Compound & Space group & Functional & Remark & Result \\
\hline
MgSn2O3 (magnesium tin oxide) & Pnma, No. 62 & r2SCAN meta-GGA & - & lattice thermal conductivity κ_a at 300 K from r2SCAN BTE calculations 2.75 W/m·K; κ_ph(300 K) parallel to b from the Peierls–Boltzmann equation at the r²SCAN level 6.33 W/m·K; κ_L along c at 300 K (r2SCAN-BTE) 2.94 W/m·K; phonon mean-free-path at a normalised accumulated thermal conductivity of 0.5 at 300 K (Peierls–Boltzmann equation, r²SCAN) 25.5 nm; κ_L (avg., isotopically pure, 300 K, r2SCAN-BTE) 4.07 W/m·K; four-phonon contribution to the total scattering rate of heat-carrying phonons at 300 K (BTE, r2SCAN) 10.0 % \\
Mg2HgS3 (magnesium mercury sulfide) & Fdd2, No. 43 & r2SCAN+rVV10 & - & lattice thermal conductivity κ_a at 300 K from r2SCAN BTE calculations 1.60 W/m·K; κ_ph(300 K) parallel to b from the Peierls–Boltzmann equation at the r²SCAN level 1.70 W/m·K; κ_L along c at 300 K (r2SCAN-BTE) 1.65 W/m·K; phonon mean-free-path at a normalised accumulated thermal conductivity of 0.5 at 300 K (Peierls–Boltzmann equation, r²SCAN) 17.0 nm; κ_L (avg., isotopically pure, 300 K, r2SCAN-BTE) 1.67 W/m·K; four-phonon contribution to the total scattering rate of heat-carrying phonons at 300 K (BTE, r2SCAN) 22.4 % \\
CuGePS & R3m, No. 160 & r2SCAN+rVV10 & without scattering by electrons & lattice thermal conductivity κ_a at 300 K from r2SCAN BTE calculations 21.34 W/m·K; κ_ph(300 K) parallel to b from the Peierls–Boltzmann equation at the r²SCAN level 21.34 W/m·K; κ_L along c at 300 K (r2SCAN-BTE) 18.54 W/m·K; κ_L (avg., isotopically pure, 300 K, r2SCAN-BTE) 21.22 W/m·K; highest principal lattice thermal conductivity (LTC) at 300 K from an r2SCAN phonon BTE calculation 21.34 W/m·K \\
BaRh2Si9 (barium rhodium silicide) & C2/c, No. 15 & r2SCAN meta-GGA & - & lattice thermal conductivity κ_a at 300 K from r2SCAN BTE calculations 6.40 W/m·K; κ_ph(300 K) parallel to b from the Peierls–Boltzmann equation at the r²SCAN level 3.73 W/m·K; κ_L along c at 300 K (r2SCAN-BTE) 7.15 W/m·K; phonon mean-free-path at a normalised accumulated thermal conductivity of 0.5 at 300 K (Peierls–Boltzmann equation, r²SCAN) 87.2 nm; κ_L (avg., isotopically pure, 300 K, r2SCAN-BTE) 5.81 W/m·K; four-phonon contribution to the total scattering rate of heat-carrying phonons at 300 K (BTE, r2SCAN) 5.0 % \\
Mg2ZrO4 (magnesium zirconium oxide) & P4_122, No. 91 & r2SCAN meta-GGA & - & lattice thermal conductivity κ_a at 300 K from r2SCAN BTE calculations 10.52 W/m·K; κ_ph(300 K) parallel to b from the Peierls–Boltzmann equation at the r²SCAN level 10.52 W/m·K; κ_L along c at 300 K (r2SCAN-BTE) 11.51 W/m·K; phonon mean-free-path at a normalised accumulated thermal conductivity of 0.5 at 300 K (Peierls–Boltzmann equation, r²SCAN) 142.0 nm; κ_L (avg., isotopically pure, 300 K, r2SCAN-BTE) 10.98 W/m·K; four-phonon contribution to the total scattering rate of heat-carrying phonons at 300 K (BTE, r2SCAN) 2.7 % \\
BiRhTe (bismuth rhodium telluride) & P2_13, No. 198 & r2SCAN+rVV10 & - & lattice thermal conductivity κ_a at 300 K from r2SCAN BTE calculations 10.92 W/m·K; κ_ph(300 K) parallel to b from the Peierls–Boltzmann equation at the r²SCAN level 10.92 W/m·K; κ_L along c at 300 K (r2SCAN-BTE) 10.92 W/m·K; phonon mean-free-path at a normalised accumulated thermal conductivity of 0.5 at 300 K (Peierls–Boltzmann equation, r²SCAN) 133.3 nm; κ_L (avg., isotopically pure, 300 K, r2SCAN-BTE) 11.07 W/m·K; four-phonon contribution to the total scattering rate of heat-carrying phonons at 300 K (BTE, r2SCAN) 3.4 % \\
BiS2 & C2/m & r2SCAN+rVV10 & - & lattice thermal conductivity κ_a at 300 K from r2SCAN BTE calculations 1.60 W/m·K; κ_ph(300 K) parallel to b from the Peierls–Boltzmann equation at the r²SCAN level 2.47 W/m·K; κ_L along c at 300 K (r2SCAN-BTE) 1.11 W/m·K; phonon mean-free-path at a normalised accumulated thermal conductivity of 0.5 at 300 K (Peierls–Boltzmann equation, r²SCAN) 18.8 nm; κ_L (avg., isotopically pure, 300 K, r2SCAN-BTE) 1.60 W/m·K; four-phonon contribution to the total scattering rate of heat-carrying phonons at 300 K (BTE, r2SCAN) 13.8 % \\
CaSc2O4 (calcium scandium oxide) & Cmcm, No. 63 & r2SCAN meta-GGA & - & lattice thermal conductivity κ_a at 300 K from r2SCAN BTE calculations 13.78 W/m·K; κ_ph(300 K) parallel to b from the Peierls–Boltzmann equation at the r²SCAN level 10.18 W/m·K; κ_L along c at 300 K (r2SCAN-BTE) 8.48 W/m·K; phonon mean-free-path at a normalised accumulated thermal conductivity of 0.5 at 300 K (Peierls–Boltzmann equation, r²SCAN) 25.0 nm; κ_L (avg., isotopically pure, 300 K, r2SCAN-BTE) 10.87 W/m·K; four-phonon contribution to the total scattering rate of heat-carrying phonons at 300 K (BTE, r2SCAN) 9.2 % \\
AgCd2GaSe4 & Cm & r2SCAN+rVV10 & - & lattice thermal conductivity κ_a at 300 K from r2SCAN BTE calculations 0.67 W/m·K; κ_ph(300 K) parallel to b from the Peierls–Boltzmann equation at the r²SCAN level 1.03 W/m·K; κ_L along c at 300 K (r2SCAN-BTE) 0.74 W/m·K; phonon mean-free-path at a normalised accumulated thermal conductivity of 0.5 at 300 K (Peierls–Boltzmann equation, r²SCAN) 5.7 nm; κ_L (avg., isotopically pure, 300 K, r2SCAN-BTE) 0.83 W/m·K; four-phonon contribution to the total scattering rate of heat-carrying phonons at 300 K (BTE, r2SCAN) 34.0 % \\
cubic Lu2Ge2O7 & - & r2SCAN meta-GGA & - & lattice thermal conductivity κ_a at 300 K from r2SCAN BTE calculations 4.51 W/m·K; κ_ph(300 K) parallel to b from the Peierls–Boltzmann equation at the r²SCAN level 4.51 W/m·K; κ_L along c at 300 K (r2SCAN-BTE) 4.51 W/m·K; phonon mean-free-path at a normalised accumulated thermal conductivity of 0.5 at 300 K (Peierls–Boltzmann equation, r²SCAN) 35.4 nm; κ_L (avg., isotopically pure, 300 K, r2SCAN-BTE) 4.55 W/m·K; four-phonon contribution to the total scattering rate of heat-carrying phonons at 300 K (BTE, r2SCAN) 12.0 % \\
BaP2 & P21/c & r2SCAN+rVV10 & - & lattice thermal conductivity κ_a at 300 K from r2SCAN BTE calculations 0.84 W/m·K; κ_ph(300 K) parallel to b from the Peierls–Boltzmann equation at the r²SCAN level 0.76 W/m·K; κ_L along c at 300 K (r2SCAN-BTE) 0.83 W/m·K; phonon mean-free-path at a normalised accumulated thermal conductivity of 0.5 at 300 K (Peierls–Boltzmann equation, r²SCAN) 7.5 nm; κ_L (avg., isotopically pure, 300 K, r2SCAN-BTE) 0.80 W/m·K; four-phonon contribution to the total scattering rate of heat-carrying phonons at 300 K (BTE, r2SCAN) 10.5 % \\
NaCl-type BaTe & - & r2SCAN+rVV10 & - & lattice thermal conductivity κ_a at 300 K from r2SCAN BTE calculations 9.78 W/m·K; κ_ph(300 K) parallel to b from the Peierls–Boltzmann equation at the r²SCAN level 9.78 W/m·K; κ_L along c at 300 K (r2SCAN-BTE) 9.78 W/m·K; phonon mean-free-path at a normalised accumulated thermal conductivity of 0.5 at 300 K (Peierls–Boltzmann equation, r²SCAN) 39.2 nm; κ_L (avg., isotopically pure, 300 K, r2SCAN-BTE) 10.06 W/m·K; four-phonon contribution to the total scattering rate of heat-carrying phonons at 300 K (BTE, r2SCAN) 20.3 % \\
TiOSe & P213 & r2SCAN meta-GGA & - & lattice thermal conductivity κ_a at 300 K from r2SCAN BTE calculations 7.84 W/m·K; κ_ph(300 K) parallel to b from the Peierls–Boltzmann equation at the r²SCAN level 7.84 W/m·K; κ_L along c at 300 K (r2SCAN-BTE) 7.84 W/m·K; phonon mean-free-path at a normalised accumulated thermal conductivity of 0.5 at 300 K (Peierls–Boltzmann equation, r²SCAN) 44.8 nm; κ_L (avg., isotopically pure, 300 K, r2SCAN-BTE) 7.95 W/m·K; four-phonon contribution to the total scattering rate of heat-carrying phonons at 300 K (BTE, r2SCAN) 2.7 % \\
AgZn2AlS4 (silver zinc aluminum sulfide) & I-42m, No. 121 & r2SCAN meta-GGA & - & lattice thermal conductivity κ_a at 300 K from r2SCAN BTE calculations 4.69 W/m·K; κ_ph(300 K) parallel to b from the Peierls–Boltzmann equation at the r²SCAN level 4.69 W/m·K; κ_L along c at 300 K (r2SCAN-BTE) 3.49 W/m·K; phonon mean-free-path at a normalised accumulated thermal conductivity of 0.5 at 300 K (Peierls–Boltzmann equation, r²SCAN) 103.2 nm; κ_L (avg., isotopically pure, 300 K, r2SCAN-BTE) 4.37 W/m·K; four-phonon contribution to the total scattering rate of heat-carrying phonons at 300 K (BTE, r2SCAN) 23.0 % \\
chalcopyrite BeGeAs2 & - & r2SCAN meta-GGA & - & lattice thermal conductivity κ_a at 300 K from r2SCAN BTE calculations 46.39 W/m·K; κ_ph(300 K) parallel to b from the Peierls–Boltzmann equation at the r²SCAN level 46.39 W/m·K; κ_L along c at 300 K (r2SCAN-BTE) 45.22 W/m·K; phonon mean-free-path at a normalised accumulated thermal conductivity of 0.5 at 300 K (Peierls–Boltzmann equation, r²SCAN) 332.0 nm; κ_L (avg., isotopically pure, 300 K, r2SCAN-BTE) 48.74 W/m·K; Γ_4ph/Γ_total of heat-carrying phonons (r2SCAN, 300 K) 6.09 % \\
FeB2 & Pnma & r2SCAN meta-GGA & - & lattice thermal conductivity κ_a at 300 K from r2SCAN BTE calculations 50.54 W/m·K; κ_ph(300 K) parallel to b from the Peierls–Boltzmann equation at the r²SCAN level 56.94 W/m·K; κ_L along c at 300 K (r2SCAN-BTE) 51.65 W/m·K; phonon mean-free-path at a normalised accumulated thermal conductivity of 0.5 at 300 K (Peierls–Boltzmann equation, r²SCAN) 79.5 nm; κ_L (avg., isotopically pure, 300 K, r2SCAN-BTE) 55.82 W/m·K; four-phonon contribution to the total scattering rate of heat-carrying phonons at 300 K (BTE, r2SCAN) 2.3 % \\